r²SCAN+D4 predicts that K2SeO (space group P63mc, hexagonal) (uniaxially strained by +0.8% along [0001]) has a theoretical electronic band gap of 1.33 eV. r²SCAN gives RuIn3 (space group P42/mnm, tetragonal) a theoretical electronic band gap of 0.40 eV. LDA gives AuSbS2 (space group C2/m, monoclinic) (at 4 GPa) a theoretical electronic band gap of 0.00 eV. PBE predicts that GeSi7C8 (space group P3m1, trigonal) (uniaxially strained by -0.75% along [0001]) has a theoretical electronic band gap of 1.90 eV. HSE06@PBE gives WMo3S7Te (space group P3m1, trigonal) (-2% (0001) biaxial strain) a theoretical electronic band gap of 0.92 eV. WC gives Fe2Co (space group R32) (-2.25% biaxial strain in the (0001) plane) a theoretical electronic band gap of 0.00 eV. optB86b-vdW predicts that Au4Ga4S3Se5 (space group P3m1, trigonal) has a theoretical electronic band gap of 0.00 eV. PBEsol gives HfSiO4 (space group P-4m2, tetragonal) a theoretical electronic band gap of 2.22 eV. Measurements on HfSiO4 (amorphous) find a band gap of 6.0 eV.